Q: What does PBE give for lithium persulfide [P-62m, No. 189] (remark: doubtful: so small a gap may close between the k-points)?
A: The calculated band gap is 0.0 eV.

Q: What does PBEsol give for Ta2Nb3Mo [P-3m1]?
A: The calculated band gap is 0.0 eV.

Task: estimate the PBEsol result for the (001) surface of B-Ta2O5 [C2/c] (13.4 Å film).
Answer: calculated band gap 2.7 eV
In experiments on bulk Ta2O5 (phase not stated), the band gap is 4.1 eV (approximate value).

Task: estimate the PBE result for In2GaAlSb2As2 [Pmm2].
Answer: calculated band gap 0.0 eV